Computed values

| Crystal | Space group | Method | Energy of formation [eV per atom] |
|---|---|---|---|
| FrLuO2 | P63/mmc | DFT (r2SCAN) | -2.75 |
| Y2Mg3Pd4 | P-3m1 | DFT (r2SCAN) | -0.68 |
| Ba2Fe2O5 | C2/c | r2SCAN+U | -2.35 |
| Sr2YPd9 | R-3m | DFT (r2SCAN) | -0.58 |
| Ba2ScPt4Ga3 | P-4m2 | DFT (r2SCAN) | -0.92 |
| CsBC3BrF9 | P213 | DFT (r2SCAN) | -1.77 |
| Tl2PbIn2Br6 | C2/m | r2SCAN+rVV10 | -0.85 |
| TiMnB4 | P6/mmm | DFT (r2SCAN) | -0.72 |